Computed values

[AM05] Cs2RuCl5Br [No. 107], +1.5% strain along [100], no Poisson relaxation: D(E) averaged from about 0.2 eV below to about 0.2 eV above EF = 0.777 states/eV per atom, spin polarization near the Fermi level = -99.99 %, highest spin moment of any atom = 1.414 μB
[DFT-LDA] MgAg2ZrSe4 [No. 82], (001) plane strained biaxially by +2.4%: CBM effective mass = 0.68 m₀
[DFT (PBEsol)] Cs4Au2AsSb [No. 38]: calculated energy band gap = 0.89 eV
[r2SCAN meta-GGA] beta-MnB, (010) plane strained biaxially by -0.75%: calculated energy band gap = 0.00 eV; vs measured: unstrained MnB (Pnma): band gap = 0 eV (a metal, no gap)
[DFT (PBEsol)] CoNi3Al4 [No. 123]: magnetization M = 0.07 Bohr magnetons per atom
[DFT (PBEsol)] MnFe3Pd3Ni [Pmm2], at 2 GPa: magnetization M = 1.71 Bohr magnetons per atom
[PBEsol+DMFT] Ni3Co4Al [P4/mmm], on the lattice of Ti3Co4Al: calculated energy band gap = 0.00 eV
[HSE06 hybrid DFT] Hf4Mo [Fmmm]: E_form = 0.20 eV atom⁻¹